{"formula": "Mg2Te2O7", "sg": "Cm, no. 8", "case": "self-localized electron", "xc": "r2SCAN", "E_trap [eV]": 1.12, "level depth from the CBM (E_CBM − E) [eV]": 2.73, "distortion energy E_dist [eV]": 1.61}
{"formula": "La2O2Te", "sg": "I4/mmm", "case": "Cl on O's site, in the growth that favours it most", "xc": "r2SCAN with HSE06 band edges", "remark": "further charges may be stable", "formation energy (charge +1, Fermi level at VBM) [eV]": -0.14}
{"formula": "pseudowollastonite-type YSiO2N", "sg": "C2/c, no. 15", "case": "C-for-N substitution (C_{N}), Wyckoff site 8f, x = 0.04, y = 0.05, z = 0.87", "xc": "r2SCAN with HSE06 band edges", "remark": "By its imaginary polar vibration the perfect crystal would distort at 0 K, and these numbers are for the undistorted form", "E(+3/+2) - E_VBM [eV]": 1.27, "E_CBM - E(+3/+2) [eV]": 4.50, "E(0/-1) - E_VBM [eV]": 2.40, "E_CBM - E(0/-1) [eV]": 3.37}
{"formula": "TiGeSi(001) slab", "sg": "Fdd2, no. 43", "case": "top layer Ge, then Ti", "xc": "r2SCAN", "WF [eV]": 4.65}
{"formula": "SmCrB4", "sg": "Pbam", "case": "(100) surface, ending in B over B and SmCrB", "xc": "r2SCAN", "out-of-plane displacement of outer boron atoms (positive away from the slab centre) [angstrom]": -0.36}
{"formula": "CoSbS(100) slab", "sg": "Pbca, no. 61", "case": "top layer SbS, then Co, from the bulk band edges", "xc": "r2SCAN", "CBM depth below vacuum [eV]": 4.40}
{"formula": "Zn4P6N12Se(211) slab", "sg": "I-43m, no. 217", "case": "top layer half a plane of N, then 2 P, from the bulk band edges", "xc": "r2SCAN", "ionisation energy [eV]": 7.16}
{"formula": "AgAlTeSe", "sg": "I212121", "case": "Mg on Al's site, in the growth that favours it most", "xc": "r2SCAN+rVV10 with HSE06 band edges", "defect formation energy at mid-gap [eV]": 0.65}
{"formula": "C20H31N8O11V3Zn2", "sg": "P1", "case": "(010) surface, ending in half a plane of H over N", "xc": "r2SCAN+rVV10", "WF [eV]": 4.27}
{"formula": "IrCaGe3(001) slab", "sg": "I4mm, no. 107", "case": "top layer half a plane of Ca, then Ir", "xc": "r2SCAN", "WF [eV]": 3.02}
{"formula": "HoCo2In", "sg": "Pmma", "case": "(100) surface, ending in Co over HoCoIn and, on the other side, ending in HoCoIn over Co", "xc": "r2SCAN", "averaged surface energy E_surf [J/m^2]": 1.52, "mean direction-averaged surface stress (tensile positive) [N/m]": 2.2}
{"formula": "SnCu4P10", "sg": "R3m, no. 160", "case": "Cu vacancy (V_{Cu}), 9b site (0.16, 0.84, 0.21)", "xc": "r2SCAN with HSE06 band edges", "E(0/-1) - E_VBM [eV]": 0.02, "E_CBM - E(0/-1) [eV]": 1.02}